According to r2SCAN+U, the (110) surface of SrLaFeO4 (space group I4mm) has a VBM depth below vacuum of 5.1 eV.
According to hybrid DFT (HSE06), La4MgMo2O12 (space group P-1) has an average volume per atom of 13 Å3/atom.
According to r2SCAN+U, Sr2CuF6 (space group Cmce) has a shear modulus of elasticity of 31 GPa and a Young's modulus of 82 GPa.
According to r2SCAN+rVV10, SiSe (silicon monoselenide) (space group Cmc21) has a formation enthalpy of -0.3 eV atom⁻¹.